Computed values

## Hf0.5Zr0.5O2 (polar orthorhombic Pca2₁) doped with Er on 12.5% of the cation sublattice and charge-balanced by vacancies on 3.12% of O sites, no applied stress, random alloy modelled by one Hf14Zr14Er4O62 SQS, single-domain, axis convention: 1 the longest axis, 3 parallel to P on the fluorite-referenced branch
DFT (r2SCAN) results
remark: not checked against measurements; functionals disagree widely
d33: -0.6 pm/V
d33,f (clamped film, along c): -1.23 pm/V

## an O vacancy with added N near the interface of amorphous HfO2 on amorphous InGa3Zn2O8, 5.8 Å into the amorphous HfO2 from interface 1
HISS results
remark: one site in one model; a lower structure may be missing; not checked against measurements
energy required to remove the N atom to a free atom, with the Fermi level at the CBM of amorphous InGa3Zn2O8: 3.50 eV

## Σ3 (112)[1-10] symmetric tilt grain boundary in rock-salt HfN
DFT (PBEsol) results
remark: not checked against measurements
σGB (grain boundary energy): 2.205 J/m2

## amorphous InGaZnO4 generated with a cooling rate of 270 K/ps, Zn atom (bonded to 4 O; 3.01 Å from the defect) at interstitial H (charge -1; as a hydroxyl; nearest metals Zn at 2.4 Å, Zn at 2.4 Å, In at 2.5 Å, Ga at 2.6 Å and In at 2.6 Å)
HSE06 on r²SCAN geometries results
remark: such values missed their lab check; a learned potential made the glass; metals trap two of the electrons, and in HSE06 such forms are almost never as stable as charge +1
⁶⁷Zn NQCC (C_Q): 25.8 MHz

## surface reaction hfac(ads) + N2H4(ads) → Hhfac(ads) + NH2NH(ads) on Ru(0001), Hhfac: hexafluoroacetylacetone (enol), hfac: hexafluoroacetylacetonate
r²SCAN+rVV10//rev-vdW-DF2 results
remark: the same calculation in rev-vdW-DF2 missed its lab check; a lower minimum lies just before the saddle
reaction barrier referenced to the separately adsorbed reactants: 0.37 eV

## bare TiN(100), Si atom (bonded to 3 C and Cl) of intact adsorbed SiMe3Cl, coverage 0.86 per nm²
r²SCAN ΔSCF on r²SCAN+rVV10 geometries results
remark: not checked against measurements; at best metastable, as a reacted form is lower; the hole is probably overscreened in this small cell
BE(Si 2p3/2) + Φ(adsorbate-free surface) − BE(Si 2p3/2, Si bonded to 3 C and Cl in SiMe3Cl gas): -1.51 eV
final-state (screening) part of the Si 2p3/2 shift (relative to Si bonded to 3 C and Cl in gaseous SiMe3Cl, after adding the adsorbate-free surface's work function): -2.15 eV

## gaseous PbMe4, name: tetramethyllead
ωB97M-V without VV10//ωB97X-D3(BJ) results
permanent dipole moment: 0.00 D

## bare Si(100), with buckled dimers (p(2×2)), reaction Ge2H6 → GeH2(GeH3)* + H*, 1.18 nm² cell
rev-vdW-DF2//r²SCAN+rVV10 results
remark: not checked against measurements
energy of the adsorbed products relative to the separated reactants: -2.25 eV

## substrate-free brookite-type TiO2 film ((100) orientation, 6 cation layers), clean surfaces, biaxial strain ε = -2%, indices of the 9.2 × 5.4 × 5.1 Å bulk cell
HSE06 on r²SCAN+rVV10 geometries results
remark: not checked against measurements
surface energy σ (mean of both faces, relative to the equally strained crystal): 1.1 J/m2
absolute difference in E_vac between the top and bottom surfaces: 0.00 eV

## monoclinic HfO2 [P21/c], interstitial H next to interstitial N, net spin 1 μB at charge +1 and 0 μB at charge 0, in a metastable form at charge +1
DD-r²SCAN results
remark: one charge is never the lowest (negative U); the host also self-traps holes; such barriers missed their lab check, and real ones can be far lower
Marcus barrier height for hole trapping at the defect with charge 0: 0.00 eV

## trigonal ditantalum nitride [P-31m], vacancy-mediated migration of cobalt, substituting for Ta, as a complex with a vacant Ta site
RPBE on r²SCAN geometries results
remark: not checked against measurements; a lower path may be missing; activation energies built on it missed their lab check
migration barrier within the (001) plane: 3.03 eV
upper limit on the migration energy for diffusion in all three dimensions: 3.09 eV
highest saddle-point energy for solute jumps, relative to the most stable solute–vacancy pair: 1.55 eV

## scandium-doped wurtzite AlN (41.7% of cation sites), no applied stress, one SQS realization with cell contents Al28Sc20N48, uniformly poled (one domain)
DFT (PBEsol) results
remark: uncertain, as one strain is very soft
d31: -23.0 pm/V
d15: -2.0 pm/V

## tetragonal GeSi3 [P-4m2], substitutional zinc impurity at the germanium site (Zn_Ge), chemically ordered alloy, elemental reservoirs (Δμi = 0 for all species)
rev-vdW-DF2 with HSE06 band edges results
remark: not checked against measurements
ΔHf (EF = E_VBM + Eg/2): 1.76 eV
energetically most favorable charge state, Fermi level halfway between VBM and CBM: -2 e

## sp²-bonded amorphous BN, one Ne atom
transition-state theory on PBE0-D3(BJ) on r²SCAN+rVV10 geometries results
remark: not checked against measurements; the glass is a bond-switching model; uncertain by an order of magnitude or more; a real film may be far more permeable
decadic logarithm of the gas permeability coefficient in mol/(m s Pa), low-concentration limit, 25 °C, median of 5 model cells: -43.5
decadic logarithm of the gas permeability coefficient in mol/(m s Pa), low-concentration limit, 200 °C, median of 5 model cells: -32.6
decadic logarithm of the gas permeability coefficient in mol/(m s Pa), low-concentration limit, 400 °C, median of 5 model cells: -27.0

## Ta-doped β-Ga2O3 (C2/m, 4.17% of Ga sites substituted, 1.6×10²¹ cm⁻³), periodically repeated neutral dopants, site with 6 O neighbors, r2SCAN lattice constants of the pristine host, no SOC
LAK on r²SCAN geometries results
remark: the same calculation in HSE06 missed its lab check
a-axis optical effective mass of the pure host with the Fermi level rigidly shifted to give the same electron density: 0.498 m_0
optical effective mass along b of the undoped host in the rigid-band approximation at the same electron concentration: 0.478 m_0
Drude optical mass along a × b for the undoped host bands rigidly filled with the same number of conduction electrons: 0.475 m_0

## loss of one I atom from adsorbed SiF3I to the surface, forming SiF3* and I*, on Si-terminated TiSi2 (C54) (111)
harmonic transition-state theory on r²SCAN+rVV10//rev-vdW-DF2 results
remark: the same calculation in rev-vdW-DF2 missed its lab check on barriers
200 °C forward rate constant, log10(k/s⁻¹): 9.0
300 °C forward rate constant, log10(k/s⁻¹): 9.6
400 °C forward rate constant, log10(k/s⁻¹): 10.0
log10 of the site-normalized backward rate constant in s⁻¹ at unit coverages, 300 °C: 1.5
log10 of the reaction probability per gas-surface collision at 300 °C: -4.0

## W(110), with half a layer of O in threefold hollows (2×1), reaction Hf(NEtMe)4 → Hf(NEtMe)3* + NEtMe* (Hf(NEtMe)4 = tetrakis(ethylmethylamido)hafnium), 1.13 nm² cell
rev-vdW-DF2//r²SCAN+rVV10 results
remark: not checked against measurements
energy of the adsorbed products relative to the separated reactants: -2.86 eV

## bare Cu(111), reaction C2H5S* + H2O → EtSH + OH* at a full inhibitor layer of ethanethiol (bound by EtSH → C2H5S* + ½ H2; 6.1 per nm²), 1.48 nm² cell, gas at 10 Pa
transition-state theory on optB88-vdW//r²SCAN+rVV10 results
remark: r2SCAN+rVV10 missed its lab check on layers' densities and losses; a lower path may exist
log10(r_net / s⁻¹) per site at 150 °C, competing reactions neglected: -13.8
log10(r_net / s⁻¹) per site at 250 °C, competing reactions neglected: -10.2
log10(r_net / s⁻¹) per site at 350 °C, competing reactions neglected: -7.7
log10(r_net / s⁻¹) per site at 450 °C, competing reactions neglected: -5.9

## Si dangling bond (backed by two Si and one O) with added F near the interface of HfO2/SiO2 on Si(001), 0.5 Å deep in Si, interface 4, bottom Si(001)/SiO2 interface
HISS results
remark: one site in one model; the site was built around H, so may be tight; a lower structure may be missing; not checked against measurements
energy of passivation with F2 molecules as the source or sink of atoms (EF midway between the Si VBM and CBM, negative if exothermic): -5.70 eV
E(products) − E(reactants) for passivation by HF yielding 1/2 H2, with εF at silicon midgap: -2.66 eV

## amorphous Al2O3 bearing 7.2 OH groups per square nanometer, O atom (bonded to H and S; donating an H bond to O) of intact adsorbed MeSO3H, adsorbate coverage of 0.90 per nm²
PBEsol ΔSCF on r²SCAN+rVV10 geometries results
remark: its lab check passed, but had no case like this; one small patch, and a learned potential made the glass; the surface is metastable, as it has a lower form; at best metastable, as a reacted form is lower
binding energy Eb of the oxygen 1s level with respect to the vacuum level of the surface without adsorbates (calibrated to one measured line): 538.52 eV
O 1s relative binding energy (substrate line set to zero): 2.48 eV

## free pair of neutral silicon and zirconium atoms, spin treatment: unrestricted, state: lowest found
scalar-relativistic r²SCAN results
expectation value of the total spin-squared operator S² at r = 1.1 Å: 2.02
expectation value of the total spin-squared operator S² at r = 1.2 Å: 2.01
expectation value of the total spin-squared operator S² at r = 1.3 Å: 2.01
expectation value of the total spin-squared operator S² at r = 1.4 Å: 2.00
expectation value of the total spin-squared operator S² at r = 1.5 Å: 2.01
expectation value of the total spin-squared operator S² at r = 1.6 Å: 2.01

## amorphous SiO2 surface bearing 4.1 OH groups per nm², MoF6 adsorbed on a full inhibitor layer of butylphosphonic acid (bound by BuPO3H2 + OH* → PC4H10O3* + H2O; 3.4 per nm²), less one molecule per cell,, 1.45 nm² surface unit cell
transition-state theory on optB88-vdW//r²SCAN+rVV10 results
remark: not checked against measurements; one patch of a glass that a learned potential made; the slab has a lower form; with estimated vibrations
Arrhenius parameter Ea of molecular desorption at 400 °C: 1.04 eV
log10 of the molecular desorption rate constant in s⁻¹ at 250 °C: 8.0
log10 of the molecular desorption rate constant in s⁻¹ at 400 °C: 10.3
log10 of the molecular desorption rate constant in s⁻¹ at 550 °C: 11.7

## dissociation of adsorbed SiH3F into adsorbed SiH2F and an adsorbed H atom on Ni-terminated δ-Ni2Si(100) (axes b < a < c)
rev-vdW-DF2 results
remark: not checked against measurements
ΔE_rxn (species adsorbed separately): -0.37 eV

## gaseous AlMe(NCO), name: (isocyanato)(methyl)aluminium
ωB97M-V//ωB97X-D3(BJ) results
energy of the optimised cation relative to the vertically ionised molecule: -0.96 eV
anion relaxation energy (E_relaxed − E_neutral geometry): -0.37 eV

## copper interstitial in amorphous Na2Si2O5, q = +2, EF = Eg/2 above the VBM, average of the lowest-energy sites of all cells
PBEsol on r²SCAN geometries results
remark: not checked against measurements; a learned potential made the glass
heat of solution relative to bulk Cu: 2.42 eV
insertion energy relative to an isolated Cu atom: -1.65 eV

## [Al(C3H2O4)(OH)(H2O)3](aq), octahedral, singlet, ligand bound by 2 carboxyl O; ligand, in any protonation state: malonate
ωB97M-V/SMD//B3LYP-D4 with no outer waters results
energy of the highest occupied molecular orbital: -9.988 eV
lowest virtual orbital energy εL (possibly a diffuse state): 0.521 eV
ΔG_solv (implicit solvent): -233.1 kJ mol⁻¹
total dipole moment: 15.63 D

## amorphous In-Ga-Zn oxide (In:Ga:Zn = 10:1:1), In atom (bonded to 6 O at 2.10 to 2.32 Å) (the higher in coupling of 2 such), defect-free, quenched sample 2
HSE06 on r²SCAN geometries results
remark: such values missed their lab check, which had only other elements; a learned potential made the glass
¹¹⁵In NQCC (C_Q): 143 MHz

## amorphous In-Ga-Zn oxide (In:Ga:Zn = 2:2:1), O atom (bonded to 1 Ga and 2 Zn at 1.86 to 2.02 Å), defect-free, quenched sample 8
LAK on r²SCAN geometries results
remark: such values missed their lab check; a learned potential made the glass
C_Q(¹⁷O): -2.42 MHz

## amorphous MoO3 with 4.1 OH per nm² (a model of molybdenum's native oxide), reaction [C6H5N]H* + MoO2Cl2 → [C6H5N]MoO2Cl* + HCl at a full inhibitor layer of aniline (bound by aniline + OH* → C6H6N* + H2O; 2.7 per nm²), less one molecule per cell,, 1.46 nm² cell
rev-vdW-DF2//r²SCAN+rVV10 results
remark: not checked against measurements; one patch of a glass that a learned potential made
energy of the adsorbed products relative to the separated reactants: 0.31 eV
reaction energy from the separated reactants to the separated products: 0.59 eV

## the gas-phase dissociative electron attachment e⁻ + RuH(PF3) → RuH + PF3⁻
PBE0-D3(BJ)//ωB97X-D3(BJ) results
remark: not checked against measurements
0 K thermochemical limit for the reaction: 2.25 eV

## ZrCl3 adsorbed on Si-terminated ZrSi2(021) (axes c < a < b)
rev-vdW-DF2 results
nearest-neighbour Zr_ads–Si_surf distance: 2.68 angstrom
shortest zirconium-zirconium bond from adsorbate to surface: 3.47 angstrom
nearest-neighbour Cl_ads–Zr_surf distance: 2.73 angstrom
length of the longest Zr-Cl bond within the adsorbed species: 2.52 angstrom

## aqueous conversion of [Co(C4H4O5)(H2O)3] (octahedral, quartet, ligand bound by 1 alcohol OH and 2 carboxyl O, protonated at coordinated alcohol O) to [Co(C4H4O5)(H2O)4] (octahedral, quartet, ligand bound by 2 carboxyl O, protonated at alcohol O), balanced by liquid water; ligand, in any protonation state: L-malate
r²SCAN-D4/SMD//B3LYP-D4 with no outer waters results
remark: not checked against measurements
ΔG°(25 °C): 16.1 kJ mol⁻¹